Simulation summary

According to GGA-PBE, MoNbEu2N4 (P2/m, #10) has a net moment of 1.56 μB/atom.
At the r²SCAN level, Ir3Nb2Hf3 (P6_3/mcm, #193) shows a net moment of 0.00 μB/atom.
According to r²SCAN, Fe2CaO4 (R3m, #160) has an energy of formation of -2.03 eV/atom. As measured, Fe2CaO4 (Pnma) has a formation enthalpy of -363.37 kcal/mol (298 K).
According to HSE, Fr2SeBr6 (Fm-3m, #225) has a theoretical least direct gap of 2.81 eV.